| compound | symmetry | theory | remark | energy of formation [eV per atom] |
|---|---|---|---|---|
| Sr$_{3}$SiSe | P3m1 | PET-OMat-S (machine-learned potential) | - | -0.76 |
| Pd4B3 | C2/c | r²SCAN | doubtful: it includes the strain energy of another functional's geometry | -0.05 |
| Mn$_{4}$Sn$_{2}$CN | P$\bar{3}$m1 | PBEsol | - | -0.09 |
| VPt$_{2}$S$_{3}$Se$_{3}$ | P3m1 | PBEsol | doubtful: it includes the strain energy of another functional's geometry | -0.48 |
| InAlBi$_{2}$ | P3m1 | SevenNet-l3i5 (machine-learned potential) | - | 0.06 |
| InGaPSb | Cm | r2SCAN+rVV10 | - | -0.21 |
| Ba$_{2}$HfPbO$_{6}$ | P4/mmm | r²SCAN | doubtful: it includes the strain energy of another functional's geometry | -2.84 |
| Ga$_{2}$Al$_{3}$N$_{4}$As | R3m | LDA | doubtful: it includes the strain energy of another functional's geometry | -1.15 |
| rhombohedral Al2GaInO6 | R3 | revPBE | - | -2.11 |
| ScAlTa$_{2}$O$_{8}$ | P2 | PBEsol | - | -3.14 |
| Pb$_{2}$SnNb$_{3}$O$_{9}$ | P$\bar{3}$m1 | r²SCAN | - | -2.12 |
| InTaSe$_{4}$ | P$\bar{6}$m2 | r2SCAN+rVV10 | doubtful: it includes the strain energy of another functional's geometry | -0.51 |